Simulation summary

With r2SCAN, we obtain for MgPb3S3Se (Cm) a direction-averaged hole mass mh (harmonic mean) of 0.243 m0.
With rVV10, we obtain for a nanosheet of PSe₄Y (P1̄) (2 layers) (remark: doubtful) a direction-averaged hole mass mh (harmonic mean) of 0.992 m0.
Calculations on Ga₂InP₂Sb (Cm) with PBEsol yield a direction-averaged hole mass mh (harmonic mean) of 0.090 m0, a modulus of rigidity (Hill average) of 37.36 GPa, a polycrystalline Young's modulus (Hill) of 94.29 GPa, a Poisson's ratio (Hill) of 0.262 and a Vickers hardness HV from an empirical formula of 5.641 GPa.
Calculations on a nanosheet of O₂PbS₂SrZn₂ (P3m1) (1 layer) with r2SCAN+rVV10 yield a direction-averaged hole mass mh (harmonic mean) of 0.397 m0.
Calculations on Ag₂GeS₄Si (Pmn2₁) with PBEsol (remark: doubtful) yield a direction-averaged hole mass mh (harmonic mean) of 0.468 m0.
With PBEsol, we obtain for Bi₆Ca₈Sr (R3̄) a direction-averaged hole mass mh (harmonic mean) of 0.142 m0, a modulus of rigidity (Hill average) of 9.94 GPa, a polycrystalline Young's modulus (Hill) of 26.21 GPa, an elastic stiffness constant C11 of 57.40 GPa and an elastic stiffness constant C12 of 24.91 GPa.
Calculations on As₂Rh₂SeTe (P2₁) with AM05 yield a direction-averaged hole mass mh (harmonic mean) of 0.316 m0.
With r2SCAN, we obtain for Ba₂Li₂S₅Zr (C2/m) a direction-averaged hole mass mh (harmonic mean) of 0.685 m0.
Calculations on a nanosheet of Hf₃S₂Se₂Te₂ (C2) (2 layers) with r2SCAN+D3(BJ) yield a direction-averaged hole mass mh (harmonic mean) of 0.209 m0.
Calculations on CdSe₂Te₂Zn₃ (P3m1) with rMS-RPBEl (remark: doubtful: the gap is so narrow that the bands may be inverted) yield a direction-averaged hole mass mh (harmonic mean) of 0.217 m0.
Calculations on AlInMgTe₄ (Ama2) with WC yield a direction-averaged hole mass mh (harmonic mean) of 0.389 m0.
With r2SCAN, we obtain for MgGa2SnAs4 (I-42m) a direction-averaged hole mass mh (harmonic mean) of 0.146 m0, a modulus of rigidity (Hill average) of 33.52 GPa, a polycrystalline Young's modulus (Hill) of 85.25 GPa, an elastic stiffness constant C11 of 90.81 GPa, an elastic stiffness constant C12 of 47.01 GPa and an elastic stiffness constant C13 of 47.12 GPa.
Calculations on CdZn3SeS2Te (Imm2) with PBEsol yield a direction-averaged hole mass mh (harmonic mean) of 0.250 m0 and an E_mix (ref. CdZn₃Se₃Te and CdZn₃S₃Te, both Imm2) of 0.512 meV per atom.
Calculations on Nb₃O₁₆Sc₄Ta (C2) with PBEsol (remark: doubtful) yield a direction-averaged hole mass mh (harmonic mean) of 2.489 m0.
Calculations on Po₂Rb₃Se₂Ta (Fmm2) with LDA yield a direction-averaged hole mass mh (harmonic mean) of 0.716 m0.
Calculations on SbScSe₃ (R3m) with r2SCAN+D3(BJ) yield a direction-averaged hole mass mh (harmonic mean) of 0.695 m0.
With SG4, we obtain for HgMg₂S₄Zn (P3m1) a direction-averaged hole mass mh (harmonic mean) of 0.426 m0.
Calculations on CdRaSb₂Sr (Cmc2₁) with SCAN+rVV10 yield a direction-averaged hole mass mh (harmonic mean) of 0.205 m0.
Calculations on ZrS2Br2 (P-1) with rVV10 yield a direction-averaged hole mass mh (harmonic mean) of 1.454 m0, a modulus of rigidity (Hill average) of 13.00 GPa, a polycrystalline Young's modulus (Hill) of 33.00 GPa and a Poisson's ratio (Hill) of 0.270.
With HLE17, we obtain for a nanosheet of AsSSi (P1̄) (2 layers) a direction-averaged hole mass mh (harmonic mean) of 2.129 m0.
Calculations on I₂Sr (R3̄m) with LDA yield a direction-averaged hole mass mh (harmonic mean) of 0.596 m0.
Calculations on Ba2Ca7Se3Te6 (Cm) with MS1 yield a direction-averaged hole mass mh (harmonic mean) of 0.431 m0.
Calculations on Pb₂SrTe₃ (P3̄m1) with SOGGA yield a direction-averaged hole mass mh (harmonic mean) of 0.226 m0, a modulus of rigidity (Hill average) of 23.70 GPa, a polycrystalline Young's modulus (Hill) of 59.98 GPa, an elastic stiffness constant C11 of 72.34 GPa and an elastic stiffness constant C12 of 19.95 GPa.
Calculations on Ag₂Se₃Si (P2₁/c) with r2SCAN+rVV10 yield a direction-averaged hole mass mh (harmonic mean) of 1.133 m0.
With PBEsol, we obtain for As₂O₇Zn₂ (P1̄) a direction-averaged hole mass mh (harmonic mean) of 2.614 m0.
With PBEsol, we obtain for Ca3MgC6 (Pm) a direction-averaged hole mass mh (harmonic mean) of 1.195 m0, a modulus of rigidity (Hill average) of 18.81 GPa, a polycrystalline Young's modulus (Hill) of 51.80 GPa, a frequency of the highest optical mode at Γ in the computed cell of 1733 cm-1, a Poisson's ratio (Hill) of 0.377 and a longitudinal sound velocity vl (polycrystalline) of 6.399 km s⁻¹.
With rVV10, we obtain for a nanosheet of STeW (R3m) (2 layers) a direction-averaged hole mass mh (harmonic mean) of 0.449 m0.
With r2SCAN+D3(BJ), we obtain for GeI₄La₄Pb (C2/m) a direction-averaged hole mass mh (harmonic mean) of 0.500 m0 and an E_mix (ref. La₂PbI₂ and La₂GeI₂, both R3̄m) of 7.638 meV per atom.
Calculations on Bi₂SSeTe (P2₁/m) with r2SCAN+D3(BJ) yield a direction-averaged hole mass mh (harmonic mean) of 0.222 m0.
With SOGGA, we obtain for AuCaCuSe₄Si (C2) (remark: doubtful: the gap is so narrow that the bands may be inverted) a direction-averaged hole mass mh (harmonic mean) of 0.498 m0.
Calculations on Ag₂BrCl₂Cs (Cmcm) with PBEsol yield a direction-averaged hole mass mh (harmonic mean) of 1.397 m0 and an E_mix (ref. CsAg₂Br₃ and CsAg₂Cl₃, both Cmcm) of -2.954 meV per atom.
Calculations on ordered SnS₁.₆Se₀.₄ (C2/m) with HSE12+SOC (remark: doubtful) yield a direction-averaged hole mass mh (harmonic mean) of 0.616 m0.